{"compound": "SrPbCu₂O₂S₂", "space_group": "P3m1", "method": "r2SCAN+rVV10", "lowest ω_opt(Γ) (< 0 if imaginary) [1/cm]": 42.74}
{"compound": "TiMoCAs", "space_group": "P6₃mc", "method": "DFT-HSE06", "calculated band gap [eV]": 0.00}
{"compound": "InGaAlAs3", "space_group": "Cc", "system": "on the lattice of InGaAlP3", "method": "PBE0", "calculated lowest direct band-gap energy E_dir [eV]": 2.818}
{"compound": "manganese aluminum (MnAl)", "space_group": "P4/mmm", "system": "at a pressure of 5 GPa", "method": "rVV10", "remark": "without LO-TO splitting", "highest optical phonon frequency at Γ [1/cm]": 363}
{"compound": "B₂PAs", "space_group": "P4̄m2", "system": "at a pressure of 16 GPa", "method": "DFT (LDA)", "volume [A^3/atom]": 11.3}
{"compound": "Pb₄Zr₃O₁₀", "space_group": "I4/mmm", "method": "DFT-r2SCAN", "lowest ω_opt(Γ) (< 0 if imaginary) [1/cm]": -120.9}
{"compound": "Sr₂ZnO₃", "space_group": "Imm2", "method": "PBEsol+U", "calculated band gap [eV]": 1.60}
{"compound": "2H-YCuO2", "space_group": "P63/mmc", "system": "+0.8% biaxial strain in the (10-10) plane", "method": "DFT-r2SCAN", "remark": "without LO-TO splitting", "highest optical phonon frequency at Γ [1/cm]": 721}
{"compound": "W₂PtPd₃", "space_group": "Pmm2", "method": "optB88-vdW", "density of states within about 0.2 eV of the Fermi energy [states/eV per atom]": 0.600}
{"compound": "CdMg₂S₂Se", "space_group": "Imm2", "method": "DFT-PBEsol", "calculated lowest direct band-gap energy E_dir [eV]": 1.963}
{"compound": "CuIr₃", "space_group": "Cmmm", "method": "DFT-r2SCAN", "density [g/cm3]": 19.34, "⟨dNN⟩ [Å]": 2.668, "lattice parameter a [Å]": 5.337, "unit-cell parameter b [Å]": 7.685, "unit-cell parameter c [Å]": 2.681, "average distance from the Cu site to its 12 nearest neighbors [Å]": 2.689}
{"compound": "SrCdAgSn2", "space_group": "I-4m2", "method": "DFT-PBEsol", "E_f [eV/atom]": -0.39}